{"formula": "Ba2HfTaO6", "sg": "P4/mmm", "case": "uniaxial strain ∥ [001]: -3.6%", "xc": "PBE", "⟨ε⊥⟩ [%]": 0.767}
{"formula": "LaGdO2S", "sg": "P3m1", "case": "+3% uniaxial strain along [11-20]", "xc": "PBE", "⟨ε⊥⟩ [%]": -0.896}